DFT results

[r2SCAN] AlZn2Pd (P63/mmc): formation energy per atom = -0.41 eV/atom
[PBEsol] AlLiCu4 (C2/m), +2% strain along [001], no Poisson relaxation: computed band-gap energy = 0.00 eV
[PBEsol] Rh3Co3Ti2 (R-3m): cell volume per atom = 12.5 Å^3/atom
[PBEsol] Ni3MnHf2 (R-3m), parallel spins: magnetic moment = 0.41 Bohr magnetons per atom
[LDA] CuRb5As2 (R-3m) (remark: doubtful: it includes the strain energy of another functional's geometry): formation energy per atom = -0.31 eV/atom
[r2SCAN] NiPd4In (Cmmm), at 3 GPa: magnetic moment = 0.18 Bohr magnetons per atom
[rev-vdW-DF2] BClBrI (P21/m), (010) plane strained biaxially by -0.5%: cell volume per atom = 31.6 Å^3/atom
[HSE06+D3(BJ)] CAl4F6O (R3m): formation energy per atom = -2.01 eV/atom
[r2SCAN+D3(BJ)] C6H8N2 (P21/c), at 1.5 GPa: computed band-gap energy = 2.65 eV
[r2SCAN] VPbS3 (Cmc21), spins antiparallel between neighbouring (001) planes (remark: doubtful: it includes the strain energy of another functional's geometry): energy difference E − EFM (reference initialized as FM) = 34.30 meV per V atom
[r2SCAN] Pd3S (Cmcm), ε_biax = +2% in the (010) plane, all other strains zero: computed band-gap energy = 0.00 eV
[HSE06] GaCaAsO (P63mc), [0001], [1-100] shear strain component = +1.5%: average nearest-neighbor distance = 2.126 Å, shortest Ga–neighbor distance in the first coordination shell = 1.867 Å, d_max from Ga to its first coordination shell = 1.867 Å